{"compound": "orthorhombic WO3", "space_group": "Pbca", "method": "DFT (r2SCAN)", "remark": "doubtful", "lattice constant a [Å]": 7.442, "mean distance to the nearest neighbour [Å]": 1.801, "shortest distance from W to another atom [Å]": 1.778}